Computed values

r2SCAN gives Rh_i in amorphous Ru₃₇Ta₃₇N₂₆ (starting positions at the largest voids, after relaxation, mean over sites) (remark: this method missed its lab check; a learned potential made the glass; some hops end in hardly any well; single hops understate the barrier to diffusion) a smallest single-jump activation barrier of 1.39 eV and an E_sol at the saddle point of the easiest hop, referenced to bulk Rh of 2.16 eV. RPBE on r2SCAN geometries predicts that an extra Rh atom in amorphous TiB2 (relaxed from the largest voids, mean over sites) (remark: the same calculation in r2SCAN missed its lab check; a learned potential made the glass; the glass settled further at some sites; single hops understate the barrier to diffusion) has a smallest single-jump activation barrier of 1.93 eV and an E_sol at the saddle point of the easiest hop, referenced to bulk Rh of 0.90 eV. RPBE on r2SCAN geometries gives Ru_i in amorphous Ti₄₂Si₈N₅₀ (starting positions at the largest voids, after relaxation, mean over sites) (remark: the same calculation in r2SCAN missed its lab check; a learned potential made the glass; some hops end in hardly any well; single hops understate the barrier to diffusion) a smallest single-jump activation barrier of 0.90 eV and an E_sol at the saddle point of the easiest hop, referenced to bulk Ru of 1.82 eV. RPBE on r2SCAN geometries gives Pd_i in amorphous W₂N (starting positions at the largest voids, after relaxation, mean over sites) (remark: the same calculation in r2SCAN missed its lab check; a learned potential made the glass; single hops understate the barrier to diffusion) a smallest single-jump activation barrier of 1.66 eV and an E_sol at the saddle point of the easiest hop, referenced to bulk Pd of 2.11 eV. PBEsol on r2SCAN geometries gives an extra Au atom in amorphous Ti42C17N41 (relaxed from the largest voids, mean over sites) (remark: the same calculation in r2SCAN missed its lab check; a learned potential made the glass; other atoms move most in some hops; single hops understate the barrier to diffusion) a smallest single-jump activation barrier of 1.01 eV and an E_sol at the saddle point of the easiest hop, referenced to bulk Au of 2.08 eV. RPBE on r2SCAN geometries gives Mo_i in amorphous MoN (starting positions at the largest voids, after relaxation, mean over sites) (remark: the same calculation in r2SCAN missed its lab check; a learned potential made the glass; some hops don't start from their lowest state; single hops understate the barrier to diffusion) a smallest single-jump activation barrier of 1.09 eV and an E_sol at the saddle point of the easiest hop, referenced to bulk Mo of 1.79 eV. r2SCAN predicts that Ta_i in amorphous Ta₇₅Si₂₅ (starting positions at the largest voids, after relaxation, mean over sites) (remark: this method missed its lab check; a learned potential made the glass; some hops don't start from their lowest state; other atoms move most in some hops; single hops understate the barrier to diffusion) has a smallest single-jump activation barrier of 1.82 eV and an E_sol at the saddle point of the easiest hop, referenced to bulk Ta of 3.33 eV. PBEsol on r2SCAN geometries predicts that Rh_i in amorphous WSi₂ (starting positions at the largest voids, after relaxation, mean over sites) (remark: the same calculation in r2SCAN missed its lab check; a learned potential made the glass; a lower path may be missing; other atoms move most in some hops; single hops understate the barrier to diffusion) has a smallest single-jump activation barrier of 1.34 eV and an E_sol at the saddle point of the easiest hop, referenced to bulk Rh of -0.67 eV. PBEsol on r2SCAN geometries gives Si_i in amorphous TaN (starting positions at the largest voids, after relaxation, mean over sites) (remark: the same calculation in r2SCAN missed its lab check; a learned potential made the glass; the glass settled further at some sites; a lower path may be missing; single hops understate the barrier to diffusion) a smallest single-jump activation barrier of 1.66 eV and an E_sol at the saddle point of the easiest hop, referenced to bulk Si of 1.86 eV. r2SCAN gives Al_i in amorphous W₂C (starting positions at the largest voids, after relaxation, mean over sites) (remark: this method missed its lab check; a learned potential made the glass; the glass settled further at some sites; single hops understate the barrier to diffusion) a smallest single-jump activation barrier of 2.06 eV and an E_sol at the saddle point of the easiest hop, referenced to bulk Al of 2.35 eV. r2SCAN predicts that an extra Mg atom in amorphous Cu50Ta50 (relaxed from the largest voids, mean over sites) (remark: this method missed its lab check; a learned potential made the glass; single hops understate the barrier to diffusion) has a smallest single-jump activation barrier of 1.40 eV. r2SCAN gives Pd_i in amorphous Ta₄N₅ (starting positions at the largest voids, after relaxation, mean over sites) (remark: this method missed its lab check; a learned potential made the glass; other atoms move most in some hops; the glass settled further at some sites; single hops understate the barrier to diffusion) a smallest single-jump activation barrier of 1.47 eV and an E_sol at the saddle point of the easiest hop, referenced to bulk Pd of 2.02 eV. r2SCAN gives an extra Na atom in amorphous Ta50Si20N30 (relaxed from the largest voids, mean over sites) (remark: this method missed its lab check; a learned potential made the glass; some hops don't start from their lowest state; single hops understate the barrier to diffusion) a smallest single-jump activation barrier of 1.91 eV and an E_sol at the saddle point of the easiest hop, referenced to bulk Na of 2.94 eV. RPBE on r2SCAN geometries predicts that W_i in amorphous W₂N (starting positions at the largest voids, after relaxation, mean over sites) (remark: the same calculation in r2SCAN missed its lab check; a learned potential made the glass; the glass settled further at some sites; single hops understate the barrier to diffusion) has a smallest single-jump activation barrier of 1.57 eV and an E_sol at the saddle point of the easiest hop, referenced to bulk W of 2.17 eV. PBEsol on r2SCAN geometries gives Ag_i in amorphous Ta₅₀N₃₂O₁₈ (starting positions at the largest voids, after relaxation, mean over sites) (remark: the same calculation in r2SCAN missed its lab check; a learned potential made the glass; other atoms move most in some hops; the glass settled further at some sites; single hops understate the barrier to diffusion) a smallest single-jump activation barrier of 0.91 eV and an E_sol at the saddle point of the easiest hop, referenced to bulk Ag of 2.82 eV. PBEsol on r2SCAN geometries predicts that an extra Au atom in amorphous Ti37Al27C36 (relaxed from the largest voids, mean over sites) (remark: the same calculation in r2SCAN missed its lab check; a learned potential made the glass; single hops understate the barrier to diffusion) has a smallest single-jump activation barrier of 0.89 eV and an E_sol at the saddle point of the easiest hop, referenced to bulk Au of 0.31 eV. RPBE on r2SCAN geometries gives Nb_i in amorphous Ta₂N (starting positions at the largest voids, after relaxation, mean over sites) (remark: the same calculation in r2SCAN missed its lab check; a learned potential made the glass; other atoms move most in some hops; the glass settled further at some sites; single hops understate the barrier to diffusion) a smallest single-jump activation barrier of 2.08 eV and an E_sol at the saddle point of the easiest hop, referenced to bulk Nb of 1.92 eV. r2SCAN predicts that Sb_i in amorphous Ta₂N (starting positions at the largest voids, after relaxation, mean over sites) (remark: this method missed its lab check; a learned potential made the glass; other atoms move most in some hops; the glass settled further at some sites; some hops don't start from their lowest state; single hops understate the barrier to diffusion) has a smallest single-jump activation barrier of 2.10 eV and an E_sol at the saddle point of the easiest hop, referenced to bulk Sb of 2.51 eV. r2SCAN predicts that an extra Mg atom in amorphous Ti42Si8N50 (relaxed from the largest voids, mean over sites) (remark: this method missed its lab check; a learned potential made the glass; single hops understate the barrier to diffusion) has a smallest single-jump activation barrier of 1.49 eV and an E_sol at the saddle point of the easiest hop, referenced to bulk Mg of 0.94 eV. PBEsol on r2SCAN geometries predicts that an extra Na atom in amorphous Ti42Si8N50 (relaxed from the largest voids, mean over sites) (remark: the same calculation in r2SCAN missed its lab check; a learned potential made the glass; other atoms move most in some hops; single hops understate the barrier to diffusion) has a smallest single-jump activation barrier of 1.71 eV and an E_sol at the saddle point of the easiest hop, referenced to bulk Na of 1.30 eV. r2SCAN predicts that P_i in amorphous Ta₃₆Si₁₄N₅₀ (starting positions at the largest voids, after relaxation, mean over sites) (remark: this method missed its lab check; a learned potential made the glass; the glass settled further at some sites; single hops understate the barrier to diffusion) has a smallest single-jump activation barrier of 1.23 eV and an E_sol at the saddle point of the easiest hop, referenced to bulk P of 1.62 eV. RPBE on r2SCAN geometries gives Al_i in amorphous Ta₇₅Si₂₅ (starting positions at the largest voids, after relaxation, mean over sites) (remark: the same calculation in r2SCAN missed its lab check; a learned potential made the glass; single hops understate the barrier to diffusion) a smallest single-jump activation barrier of 0.76 eV and an E_sol at the saddle point of the easiest hop, referenced to bulk Al of 1.71 eV. RPBE on r2SCAN geometries predicts that Ga_i in amorphous Ti₄₂C₁₇N₄₁ (starting positions at the largest voids, after relaxation, mean over sites) (remark: the same calculation in r2SCAN missed its lab check; a learned potential made the glass; single hops understate the barrier to diffusion) has a smallest single-jump activation barrier of 0.55 eV and an E_sol at the saddle point of the easiest hop, referenced to bulk Ga of 1.51 eV. PBEsol on r2SCAN geometries gives Ru_i in amorphous Ir₄₅Ta₅₅ (starting positions at the largest voids, after relaxation, mean over sites) (remark: the same calculation in r2SCAN missed its lab check; a learned potential made the glass; single hops understate the barrier to diffusion) a smallest single-jump activation barrier of 1.48 eV. RPBE on r2SCAN geometries gives Si_i in amorphous WSi₂ (starting positions at the largest voids, after relaxation, mean over sites) (remark: the same calculation in r2SCAN missed its lab check; a learned potential made the glass; single hops understate the barrier to diffusion) a smallest single-jump activation barrier of 0.70 eV and an E_sol at the saddle point of the easiest hop, referenced to bulk Si of 1.10 eV. PBEsol on r2SCAN geometries gives an extra Ti atom in amorphous Ta36Si14N50 (relaxed from the largest voids, mean over sites) (remark: the same calculation in r2SCAN missed its lab check; a learned potential made the glass; the glass settled further at some sites; single hops understate the barrier to diffusion) a smallest single-jump activation barrier of 1.73 eV and an E_sol at the saddle point of the easiest hop, referenced to bulk Ti of -0.19 eV. RPBE on r2SCAN geometries gives an extra Ir atom in amorphous Ti37Al27C36 (relaxed from the largest voids, mean over sites) (remark: the same calculation in r2SCAN missed its lab check; a learned potential made the glass; single hops understate the barrier to diffusion) a smallest single-jump activation barrier of 0.81 eV and an E_sol at the saddle point of the easiest hop, referenced to bulk Ir of -0.55 eV. PBEsol on r2SCAN geometries gives an extra Ge atom in amorphous Ta36Si14N50 (relaxed from the largest voids, mean over sites) (remark: the same calculation in r2SCAN missed its lab check; a learned potential made the glass; the glass settled further at some sites; other atoms move most in some hops; single hops understate the barrier to diffusion) a smallest single-jump activation barrier of 1.33 eV and an E_sol at the saddle point of the easiest hop, referenced to bulk Ge of 2.03 eV. RPBE on r2SCAN geometries predicts that In_i in amorphous Ta₄N₅ (starting positions at the largest voids, after relaxation, mean over sites) (remark: the same calculation in r2SCAN missed its lab check; a learned potential made the glass; other atoms move most in some hops; the glass settled further at some sites; single hops understate the barrier to diffusion) has a smallest single-jump activation barrier of 1.55 eV and an E_sol at the saddle point of the easiest hop, referenced to bulk In of 3.57 eV. RPBE on r2SCAN geometries predicts that vanadium interstitial in amorphous Ti₄₂C₁₇N₄₁ (starting positions at the largest voids, after relaxation, mean over sites) (remark: the same calculation in r2SCAN missed its lab check; a learned potential made the glass; single hops understate the barrier to diffusion) has a smallest single-jump activation barrier of 1.06 eV and an E_sol at the saddle point of the easiest hop, referenced to bulk V of 0.67 eV. PBEsol on r2SCAN geometries predicts that Ir_i in amorphous WSi₂ (starting positions at the largest voids, after relaxation, mean over sites) (remark: the same calculation in r2SCAN missed its lab check; a learned potential made the glass; other atoms move most in some hops; some hops don't start from their lowest state; single hops understate the barrier to diffusion) has a smallest single-jump activation barrier of 1.31 eV and an E_sol at the saddle point of the easiest hop, referenced to bulk Ir of -0.12 eV. PBEsol on r2SCAN geometries gives Cu_i in amorphous Hf₄₁Si₁₁N₄₈ (starting positions at the largest voids, after relaxation, mean over sites) (remark: the same calculation in r2SCAN missed its lab check; a learned potential made the glass; other atoms move most in some hops; some hops don't start from their lowest state; single hops understate the barrier to diffusion) a smallest single-jump activation barrier of 0.81 eV and an E_sol at the saddle point of the easiest hop, referenced to bulk Cu of 1.29 eV.